Simulation summary

- α-quartz SiO2, S(O)-Al(Si) complex, q = +3, point group C1: RPBE at r²SCAN's lattice (remark: the structure may be metastable in r2SCAN) minimum S-O bond distance at the defect site 1.587 Å